Simulation summary

crystal & symmetry & system & theory & remark & result \\
\hline
a single Co adatom on Al(111) with Ga in a quarter of its top layer & - & - & r2SCAN+rVV10 & the adatom is metastable, as it's lower once it enters or rearranges the surface; functionals disagree on its spin; the added element's arrangement is assumed & energy change on exchange with a surface atom -1.850 eV \\
amorphous Ta50Si20N30 with one added Be atom & - & geometry-optimized from the largest cavities, site average & DFT (r2SCAN) & not checked against measurements; a learned potential made the glass & solution energy (against bulk Be) 0.17 eV \\
tetragonal HfO4Si & I41/amd & vacancy-La pair (Vac_O–La_Hf), charge -2, spin 1/2, about Cs symmetry, nucleus: O with 1 Si at 1.62 Å, 1 Hf at 2.08 Å and 1 La at 2.48 Å, 5.16 Å from the atom with the most spin, mean of 2 alike & hybrid DFT (HSE06) & - & principal ¹⁷O hyperfine value (smallest in size) -6.87 MHz; principal ¹⁷O hyperfine value (middle in size) -7.01 MHz; principal ¹⁷O hyperfine value (largest in size) -13.3 MHz; core-polarization part of the isotropic ¹⁷O hyperfine coupling 1.44 MHz \\
TiN(111), with a full layer of NH in the places of the next N & - & reaction N-H* + ZnEt2 → N-ZnEt* + C2H6 (first ligand exchange), surface supercell of 0.93 nm² & rev-vdW-DF2//r2SCAN+rVV10 & r2SCAN+rVV10 missed its lab check on barriers & activation barrier (from the adsorbed state) 0.80 eV; transition-state energy (relative to the separated reactants) 0.31 eV; reverse barrier (from the adsorbed products) 1.81 eV; overall barrier (largest rise from any state to a later one, desorption included) 0.80 eV \\
Sn at the Σ5 (210)[001] symmetric tilt grain boundary in bcc W & - & one solute atom per 0.90 nm² & RPBE & only its sign in r2SCAN was checked against measurements & Rice-Wang change in the work of separation per solute atom (negative if embrittling) (solute left where the cleavage finds it) -1.67 eV \\
amorphous 1:3:6 indium-gallium-zinc oxide & - & Zn atom (bonded to 4 O; 3.88 Å from the defect) at an O vacancy (charge 0; the missing O was bonded to 2 Ga and 2 Zn; nearest metals Ga at 1.5 Å, Zn at 1.6 Å, Zn at 2.3 Å, Ga at 2.7 Å and Ga at 3.5 Å) & DFT (r2SCAN) & such values missed their lab check; a learned potential made the glass & quadrupole coupling C_Q of ⁶⁷Zn -25.6 MHz; field-gradient asymmetry η 0.88 \\
atomic H adsorbed on Ir(211) precovered with 8.2 CH3 per nm² & - & 1.09 nm² cell & r2SCAN+rVV10//rev-vdW-DF2 & the same calculation in rev-vdW-DF2 missed its lab check on clean surfaces & formation energy (against H2(g)) -0.56 eV; change in adsorption energy from the clean surface (positive if weaker) 0.35 eV \\
trigonal S2Sn & P-3m1 & (0001) facet, 1T, slab thickness 17.9 Å, relaxed in 1×1, interplanar spacing at the cut 3.03 Å, S outermost on both surfaces & r2SCAN+rVV10 & on a k-mesh that may miss the band edges & calculated band gap of the slab (with its surface states) 1.90 eV \\
rhombohedral GaInO4Zn & R3m & cleavage along the (0001) plane, cation-ordered R3m, 1.96 Å plane separation at the cut, O outermost on one face and Ga with O on the other & DFT (r2SCAN) & - & traction (at a rigid opening of 1.05 Å) 20.4 GPa; traction (at a rigid opening of 1.4 Å) 13.0 GPa; traction (at a rigid opening of 1.9 Å) 6.07 GPa; traction (at a rigid opening of 2.6 Å) 3.44 GPa; traction (at a rigid opening of 3.6 Å) 1.36 GPa \\
a-GeSe & - & reaction Ge-Se + CH3OH → Ge-OCH3 + H-Se of one molecule with one Ge-Se bond, via the lowest-energy TS located among the bonds studied & r2SCAN on r2SCAN+rVV10 geometries & barely checked against measurements; a learned potential made the glass; probably about 0.2 eV too low, to judge by coupled cluster on molecules; a higher saddle may lie on the way & activation barrier (from the molecule's lowest state beside the bond) 1.29 eV \\
one Cl atom on a suspended h-BN monolayer with a B-centred tetravacancy (the B and its three nearest neighbours removed) & - & at the saddle point for passage through the sheet & r2SCAN+rVV10 & bonds of the sheet break open & net spin moment 1 μB \\
a rearranged form of fluorinated monoclinic HfO2(-111), with F, after adsorbing 6.1 HF per nm² & - & 1.31 nm² cell & HSE06//r2SCAN+rVV10 & a rebuilt layer, which a real surface needn't reach & shift of the vacuum level from the unmodified surface (against the potential deep in the slab) -1.56 eV \\
gaseous S2F10 & - & name: disulfur decafluoride & binary-encounter-Bethe (BEB) theory on G0W0 levels//ωB97X-D3(BJ) & not checked against measurements & electron energy at the peak of the ionization cross section 120 eV \\
ordered Hf0.5Zr0.5O2 & Pc & Si-Sc pair (Si_Hf–Sc_Hf), polar orthorhombic phase, Hf and Zr in alternate (001) planes, charge 0, spin 1/2, about C1 symmetry, nucleus: Zr with 7 O at 2.01 to 2.50 Å, 2.5 Å from the atom with the most spin & PBEsol on HSE06 geometries & a lower, rearranged state exists; the isotropic part is numerically unsure by about 3 MHz; the isotropic part lacks core polarization & isotropic ⁹¹Zr hyperfine coupling a 1.99 MHz \\
Ru & P63/mmc & ordered alloy with Mg on 1 of 16 Ru sites, neutral Ru15Mg cell of symmetry P-6m2, in tension along [0001], other stresses relaxed & DFT (r2SCAN) & run without spin, though a magnetic state lies lower at the highest stress & distance between the Ru-Ru neighbours that the load stretches most (at 0% tensile strain) 2.654 Å; distance between the Ru-Ru neighbours that the load stretches most (at 1% tensile strain) 2.673 Å; distance between the Ru-Ru neighbours that the load stretches most (at 2.5% tensile strain) 2.703 Å; distance between the Ru-Ru neighbours that the load stretches most (at 5% tensile strain) 2.762 Å; distance between the Ru-Ru neighbours that the load stretches most (at 7.5% tensile strain) 2.852 Å; distance between the Ru-Ru neighbours that the load stretches most (at 10% tensile strain) 2.951 Å \\
[Sn(C3H2O4)(OH)2(H2O)2](aq) + C3H4O4 ⇌ [Sn(C3H2O4)2(H2O)2](aq) + 2 H2O & - & ligand, in any protonation state: malonate & r2SCAN-D4/SMD//B3LYP-D4 with 12 explicit outer waters & not checked against measurements, and ωB97M-V/SMD's mean absolute error on binding constants is 2.5 log units & log10 of the equilibrium constant at 25 °C 1.2 \\
rutile SnO2 & P42/mnm & Ga on Sn's site, charge +1, no free-carrier scattering, 1e20 defects/cm³, averaged over directions & PBEsol (partly with r2SCAN force constants) + T-matrix and Boltzmann transport & the same calculation in r2SCAN missed its lab check on dopants that give free carriers; the defect's scattering is probably a little low & lattice thermal conductivity at 300 K (free paths limited by boundaries to 20 nm) 8.76 W/(m K); lattice thermal conductivity at 300 K (free paths limited by boundaries to 100 nm) 14.4 W/(m K); lattice thermal conductivity at 300 K (free paths limited by boundaries to 1000 nm) 20.7 W/(m K) \\
N on O's site near the interface of amorphous Al2O3 on amorphous InGaZnO4 & - & 0.4 Å into the amorphous Al2O3 from interface 2, at a site bonded to 2 Al + 2 In & TASK & one site in one model; includes a wider rearrangement of the stack; not converged with the cell's size; the same calculation in HSE06 missed its lab check & effective correlation energy U (charge +2) -0.44 eV \\
tetragonal ordered Ga0.5Al0.5Sb & P-4m2 & Li in an interstitial position (Li_i), atomically ordered alloy & r2SCAN+rVV10 & - & Bader charge of the Li atom (defect charge +1) 0.88 e \\
hexagonal Re & P63/mmc & - & DFT (r2SCAN) & not checked against measurements & bulk ballistic conductance per area at 300 K (along [10-10]) 1.11 ×10¹⁵ S/m² \\
α-cristobalite SiO2(101) with a single-silanol density of 4.9 nm⁻² & - & reaction O-Al(NMe2)2* + H2O → O-Al(NMe2)(OH)* + HNMe2 (co-reactant's ligand exchange; following O-H* + Al(NMe2)3 → O-Al(NMe2)2* + HNMe2; the grafted Al is bonded to one O and one OH of the surface), simulation cell of area 1.63 nm² & HSE06-D3(BJ)//r2SCAN+rVV10 & r2SCAN+rVV10 missed its lab check on barriers; a barrierless path may exist & activation barrier (from the adsorbed state) 0.02 eV; transition-state energy (relative to the separated reactants) -0.78 eV; reverse barrier (from the adsorbed products) 1.01 eV \\
bixbyite In2O3 & Ia-3 & Al on In's site next to Mo on In's site, charge +2, spin 1/2, on the In site with 6 O at a mean 2.18 Å and the In site with 6 O at a mean 2.19 Å, about C1 symmetry, nucleus: Mo with 6 O at 1.81 to 2.24 Å, part of the defect and with the most spin & r2SCAN on HSE06 geometries & - & net spin on the atom (in its Voronoi cell) 0.805 electrons \\
vacancy on the Ga site near the interface of HfO2 and GaAs (110) & - & depth 7.1 Å in GaAs from interface 2, the lower (110) GaAs face in contact with HfO2, bonded to 4 As & hybrid DFT (HSE06) & one site in one model; this method missed its lab check & transition level above valence band of GaAs (-2/-3) 0.67 eV; transition level below conduction band of GaAs (-2/-3) 0.58 eV; transition level above valence band of amorphous HfO2 (-2/-3) 3.86 eV; transition level below conduction band of amorphous HfO2 (-2/-3) 1.69 eV \\
non-crystalline Ga-Zn oxide of metal composition Ga:Zn = 5:1 & - & Ga atom (with a share of the trapped electrons; neighbours O at 1.84, 1.93 and 2.10 Å; nearest metal Ga at 2.49 Å; 1.67 Å from the defect) at an O vacancy (charge 0; the missing O was bonded to 3 Ga; nearest metals Ga at 1.2 Å, Ga at 1.7 Å, Ga at 2.6 Å, Ga at 3.1 Å and Ga at 3.1 Å) & DFT (r2SCAN) & such values missed their lab check; a learned potential made the glass; includes a lasting rearrangement of the glass; the sign means little, as η is near 1 & quadrupole coupling C_Q of ⁷¹Ga 27.6 MHz; field-gradient asymmetry η 0.88 \\